Within ωB97X-D3(BJ), the reactant complex of the gas-phase ligand exchange MoOCl3 + Al(N(CH3)2)3 → MoO(N(CH3)2)Cl2 + Al(N(CH3)2)2Cl (spin doublet) is found to have an Al–Cl separation for the bond created by the reaction of 3.99 Å and a MBO(Al–Cl) for the bond formed during the reaction of 0.00.